Simulation summary

formula, space group, system, functional, remark, result
bare C54-TiSi2(001) slab, -, "bis(dimethylamino)dimethylsilane adsorbed, lateral cell area: 1.57 nm²", r2SCAN+rVV10, the slab has a lower form, minimum interatomic distance between N of the adsorbed molecule and Ti of the substrate surface 2.50 Å; largest relative Si–N bond length change (elongation) in the adsorbed molecule 5 %; Bader net charge of the adsorbate -0.11 e
a-In-Zn-O (cation ratio In:Zn = 2:1), -, "O atom (bonded to 3 In and 1 Zn; 3.64 Å from the defect) at an O vacancy (charge +2; the missing O was bonded to 3 In; nearest metals In at 2.2 Å, In at 2.2 Å, In at 2.8 Å, In at 3.3 Å and In at 3.6 Å)", r2SCAN, "not checked against measurements; a learned potential made the glass; includes a lasting rearrangement of the glass; without the cell's charged background, about 0.2 eV higher per unit of positive charge; with the core hole its sign may differ", O 1s XPS binding energy shift (initial-state approximation) referenced to the mean of all O sites in the defect-free film 0.55 eV; initial-state ΔBE(O 1s) vs. the same atom without the defect 0.31 eV
tetragonal (P42/nmc) ZrO2 with Ga on 3.12% of the cation sites and Ta on 3.12% of the cation sites, -, "stress-free, one quasi-random Zr30GaTaO64 cell", r2SCAN+rVV10, -, mean Bader net atomic charge on gallium 1.99 e; mean Bader net atomic charge on zirconium 2.70 e; mean Bader net atomic charge on tantalum 3.02 e; mean Bader net atomic charge on oxygen -1.34 e
In2LiRu, No. 225, -, PBEsol, not checked against measurements, "squared intraband plasma frequency in energy units, ħ²ω_p² 36.2 eV²"
an N vacancy near the interface of Si3N4 on the polar faces of Al0.25Ga0.75N, -, "0.8 Å into the Al0.25Ga0.75N from interface 2, the N face, (000-1), of Al0.25Ga0.75N against Si3N4, at a site bonded to 3 Ga + 1 Si", HSE06, one site in one model; one charge is only metastable; this method missed its lab check, energy of the -1/-2 transition level relative to the valence-band edge of Al0.25Ga0.75N 4.24 eV; depth of the (-1/-2) level below the Al0.25Ga0.75N conduction band minimum -0.52 eV; (-1/-2) charge transition level above the a-Si3N4 VBM 3.76 eV; E_CBM(a-Si3N4) − ε(-1/-2) 0.69 eV
gas-phase dissociative electron attachment e⁻ + ZnH(NEtMe) → ZnH + NEtMe⁻, -, -, r2SCAN-D4//ωB97X-D3(BJ), not checked against measurements, thermochemical threshold at 0 K 2.30 eV
the gas-phase reaction AuMe3(PMe3) + H2O → AuMe2(OH)(PMe3) + CH4, -, -, ωB97M-V//PBE0-D3(BJ), not checked against measurements, reaction enthalpy at 298 K -29.9 kJ mol⁻¹; Gibbs free energy change of the reaction at 298 K and 1 bar -27 kJ mol⁻¹; Gibbs free energy change of the reaction at 500 K and 1 bar -25 kJ mol⁻¹; Gibbs free energy change of the reaction at 700 K and 1 bar -23 kJ mol⁻¹
amorphous 1:1:2 indium-gallium-zinc oxide, -, "O atom (bonded to 2 In, 1 Ga and 1 Zn; 2.96 Å from the defect) at an O vacancy holding one H (charge +1; as H on metal; the missing O was bonded to 1 Ga and 2 Zn; nearest metals Zn at 1.7 Å, Zn at 1.8 Å, Ga at 2.6 Å, Zn at 3.1 Å and Ga at 3.2 Å)", HSE06 on r2SCAN geometries, such values missed their lab check; a learned potential made the glass, ¹⁷O QCC (C_Q) 4.60 MHz
InGaZnO4 quenched into the amorphous state at 3 K ps⁻¹, -, "O atom (bonded to 1 In and 1 Ga at 1.77 to 2.01 Å), defect-free, melt-quenched sample 7", r2SCAN, such values missed their lab check; a learned potential made the glass, ¹⁷O QCC (C_Q) 4.90 MHz; asymmetry parameter η of the electric field gradient tensor 0.72
reaction ClCO(g) + e⁻ → CO⁺(g) + Cl(g) + 2e⁻, -, -, r2SCAN-D4//ωB97X-D3(BJ), not checked against measurements, thermochemical threshold at 0 K 14.62 eV
gaseous ZnBr2⁺, -, "doublet, cation of: zinc dibromide", ωB97X-D3(BJ), -, harmonic frequency 1 of 4 (lowest to highest) 52 1/cm; harmonic frequency 2 of 4 (lowest to highest) 57 1/cm; harmonic frequency 3 of 4 (lowest to highest) 166 1/cm; harmonic frequency 4 of 4 (lowest to highest) 389 1/cm
isolated Ru⁰–Ba⁰ atom pair, -, lowest-energy electronic state found, scalar-relativistic r2SCAN, -, energy of the HOMO with the atoms 0.8 Å apart -2.15 eV; energy of the HOMO with the atoms 0.9 Å apart -2.19 eV; energy of the HOMO with the atoms 1 Å apart -3.22 eV; energy of the HOMO with the atoms 1.1 Å apart -4.12 eV; energy of the HOMO with the atoms 1.2 Å apart -5.51 eV; energy of the HOMO with the atoms 1.3 Å apart -5.73 eV
Si2Cl6 adsorbed on the Si-terminated (10-11) surface of hexagonal MoSi2, -, -, RPBE//rev-vdW-DF2, the same calculation in rev-vdW-DF2 missed its lab check, "adsorption energy, with more negative values meaning stronger binding 0.34 eV; ΔE_form with HCl, SiH4 and H2 gases as the energy reference -3.68 eV"
gas-phase ion-pair formation e⁻ + Ru(EtCp)Et(CO) → Ru(EtCp)(CO)⁺ + C2H5⁻ + e⁻, -, -, r2SCAN-D4//ωB97X-D3(BJ), not checked against measurements, thermochemical threshold at 0 K 9.64 eV
bare Ru(0001), -, "reaction butanal → C4H7O* + H* (by C-H scission), 1.01 nm² cell", r2SCAN+rVV10, -, "q_B(reacting Ru, TS) from Bader charge analysis 0.09 e; q_B(reacting C, TS) from Bader charge analysis -0.08 e; q_B(reacting H, TS) from Bader charge analysis -0.06 e"
reaction WSCl4(g) + e⁻ → WCl4⁺(g) + S(g) + 2e⁻, -, -, PBE0-D3(BJ)//ωB97X-D3(BJ), not checked against measurements, thermochemical threshold at 0 K 12.09 eV